crystal  method  hopping barrier [eV]  binding energy Eb of the trap site [eV]
H in Cu with 100 ppm of Ti impurities at 290 °C  DFT-PBE  0.355  0.177